Computed values

crystal & system & theory & remark & optimal packing density among 2.6, 3.04 and 3.64 (lowest energy per molecule) [molecules/nm²] \\
\hline
bare (111)-oriented copper surface & ordered monolayer of the thiol C6HF5S (R-SH → RS* + ½ H2, R = pentafluorophenyl) & BEEF-vdW on rev-vdW-DF2 geometries & this kind of calculation missed its lab check; without the metal adatoms that real thiolates bind & 3.04 \\